LaTiIr2Ga [I-4m2]; DFT-LDA; calculated energy gap: 0.0 eV
Ge2 Hf1 Ir1 [P4/nmm]; PET-OMat-S (machine-learned potential); cell volume per atom: 17 Å³/atom
AlIn3N4 [P-43m]; GGA-PBEsol; calculated energy gap: 0.5 eV
S5 Se1 V3 [P3m1]; rVV10; electronic density of states near the Fermi level (within about 0.2 eV): 0.466 states/eV per atom; spin polarisation of the electronic states near the Fermi level: -62.88 %; maximum atom-resolved spin moment: 0.803 μ_B